Simulation summary

formula & symmetry & functional & remark & bulk over shear modulus & longitudinal sound speed [km/s] & transverse sound speed [km/s] & mean sound speed [km/s] & Debye temperature [K] & minimum lattice thermal conductivity [W/(m K)] & expt. \\
\hline
LiUO$_2$(BO$_3$) & P2$_1$/c, No. 14 & DFT (r2SCAN) & - & 1.97 & 4.56 & 2.51 & 2.79 & 357 & 0.98 & - \\
ZrNbAu & P4/nmm, No. 129 & DFT (r2SCAN) & metallic, and in good metals electrons carry most of the heat & 3.08 & 4.41 & 2.10 & 2.36 & 262 & 0.67 & - \\
MgTaB$_4$ & P6/mmm, No. 191 & DFT (r2SCAN) & metallic, and in good metals electrons carry most of the heat & 1.12 & 7.91 & 5.05 & 5.55 & 784 & 2.3 & - \\
Al$_{19}$CrO$_{30}$ & P1, No. 1 & r²SCAN+U & - & 1.57 & 10.8 & 6.32 & 7.01 & 1020 & 3.1 & Al1.9Cr0.1O3 (alloy, α-corundum structure, R-3c): longitudinal speed of sound 10.77 km/s (polycrystal), transverse speed of sound 6.3 km/s (polycrystal) \\
Ta$_2$V$_3$Mn & R$\bar{3}$m, No. 166 & DFT (r2SCAN) & metallic, and in good metals electrons carry most of the heat & 2.29 & 5.75 & 3.02 & 3.38 & 413 & 1.1 & - \\
MgHgZn$_2$Se$_4$ & I$\bar{4}$2m, No. 121 & r²SCAN+rVV10 & - & 2.87 & 3.92 & 1.91 & 2.15 & 219 & 0.51 & - \\
YAlSn2 & P4/mmm & DFT (r2SCAN) & metallic, and in good metals electrons carry most of the heat & 2.41 & 4.09 & 2.11 & 2.37 & 245 & 0.56 & - \\
Nb$_2$OsB$_2$ & P4/mnc, No. 128 & DFT (r2SCAN) & metallic, and in good metals electrons carry most of the heat & 1.79 & 6.89 & 3.90 & 4.34 & 565 & 1.6 & - \\
C14H19NO5 & P1 & r²SCAN+rVV10 & - & 1.96 & 3.82 & 2.11 & 2.35 & 339 & 1.1 & - \\
Sc$_5$CoIn$_4$ & P4/mmm, No. 123 & DFT (r2SCAN) & metallic, and in good metals electrons carry most of the heat & 1.86 & 4.73 & 2.64 & 2.94 & 317 & 0.73 & - \\
Ca$_3$ScNi$_8$ & R3m, No. 160 & DFT (r2SCAN) & metallic, and in good metals electrons carry most of the heat & 2.52 & 5.34 & 2.72 & 3.05 & 371 & 1.0 & - \\
thiospinel iron diindium tetrasulfide & - & DFT (r2SCAN) & - & 2.55 & 5.07 & 2.58 & 2.89 & 309 & 0.74 & - \\